First-principles data

- monoclinic Li5Co3O8 [#12]: r2SCAN+U largest local moment 0.85 μB, magnetisation μ_0M 0.00 T, energetic preference for ferromagnetism over the lowest-lying alternative ordering -2 meV per magnetic atom